DFT results

[r2SCAN-D4//ωB97X-D3(BJ)] gas-phase ion-pair formation e⁻ + AlH(nPr) → Al(nPr)⁺ + H⁻ + e⁻ (remark: not checked against measurements): thermodynamic threshold (T = 0 K) = 8.68 eV
[HSE06 on r2SCAN+rVV10 geometries] antipolar orthorhombic (Pbca) HfO2 with Zr on 75% of the cation sites, with the dopants filling adjacent cation planes in turn, normal to the polar phase's c axis, Zr₂₄Hf₈O₆₄ periodic cell, no epitaxial constraint, relaxed lattice (remark: not checked against measurements): highest occupied electronic level measured from that of the polar Pca2_1 structure, with energies lined up at the anions = -0.13 eV, CBM relative to the polar Pca21 phase's CBM, anion-aligned = -0.18 eV
[r2SCAN+rVV10] Cl-terminated Si(001)-(2×1) with rebonded SB steps, reaction H(g) + Cl* → HCl(g) (abstraction by a radical) at a surface Si atom that is rebonded to a step, 4.73 nm² supercell (remark: not checked against measurements): adsorption energy prior to reaction, negative for binding = -0.06 eV, reaction energy from separated reactants to separated products = -0.37 eV, reaction energy to the adsorbed product state, referenced to the separated reactants, before desorption = -0.50 eV, desorption energy of the volatile product = 0.13 eV
[r2SCAN+rVV10] t-HfO₂:Al (P42/nmc) with 6.25% Al on the cation sublattice and 1.56% charge-compensating V_O on the O sublattice, -1% biaxial strain relative to the polar phase's (111) plane, lowest-energy orientation for this phase, one Hf₃₀Al₂O₆₃ SQS cell (remark: the tetragonal cell is distorted, and is tetragonal only on average): ECN of Al = 4.0, mean bond length of aluminum atoms = 1.792 Å, ECN of Hf = 6.5, mean bond length of hafnium atoms = 2.123 Å, ECN of O = 3.2, mean bond length of oxygen atoms = 2.096 Å
[r2SCAN + T-matrix and Boltzmann transport] rhombohedral ZnInGaO₄ (indium gallium zinc oxide) in R3m, point defect Pt_Zn, ordered structure, charge state +2, 2 unpaired electrons, phonon-carrier scattering neglected, defect concentration 1×10²⁰ cm⁻³, directionally averaged (remark: this method missed its lab check on dopants that give free carriers; leaves out scattering by the defect's spin or reorientation; the real, disordered material conducts heat much less well): phonon thermal conductivity at 300 K with the defect's mass mismatch but unchanged force constants = 18.9 W m-1 K-1
[RPBE//rev-vdW-DF2] elementary reaction CH₂C(C)CHCHC* → CHCHC* + CH₂CC* on the Sc–Si termination of ScSi(010) (indices for a cell with c < a < b): activation barrier relative to the adsorbed reactant = 1.41 eV
[RPBE] GaAs (gallium arsenide) in F4̄3m, ordered alloy with Zn on 1 of 8 Ga sites, Ga₇ZnAs₈ (F4̄3m), uncharged cell, stretched in the [111] direction with all other strains free to relax: true stress at 15% elongation = 9.72 GPa, true stress at 16.2% elongation = 9.70 GPa, true stress at 17.5% elongation = 9.04 GPa
[HSE06] α-aluminum oxide, point defect C_O, charge +3, spin 1/2, about C1 symmetry, nucleus: O with 4 Al at 1.84 to 1.97 Å, 2.61 Å from the atom with the most spin: oxygen-17 hyperfine interaction tensor eigenvalue closest to zero = -5.23 MHz, ¹⁷O A-tensor eigenvalue of intermediate magnitude = -5.38 MHz, ¹⁷O principal hyperfine coupling constant (largest in magnitude) = -20.9 MHz, core contribution to the ¹⁷O Fermi contact term = 3.87 MHz